Simulation summary

[r²SCAN] Cs2SrV4O12 (P4/mmm), -1.5% uniaxial strain along [001]: strain averaged over the two transverse directions = 0.388 %